We ran DD-PBE0 on HSE06 geometries on a nearest-neighbor V_O–V_Hf pair in orthorhombic HfO2 in Pca21, no. 29 (charge -3, spin 1/2, on the O site with 3 Hf at a mean 2.10 Å, about C1 symmetry, nucleus: Hf with 6 O at 2.01 to 2.24 Å, 3.5 Å from the atom with the most spin) (remark: hardly checked against measurements for such a metal; the electron may be partly the host's own; the orbital term is left out, and may be large; the isotropic part lacks core polarization) and found that its A_iso(¹⁷⁷Hf) is 151 MHz and its axial hyperfine constant b of hafnium-177 with A∥ = a + 2b is 12.7 MHz.